DFT results

cubic Hf4Ir3RhAs4 (P-43m); LAK; mixing energy relative to HfRhAs and HfIrAs in the F-43m structure 0.356 meV per atom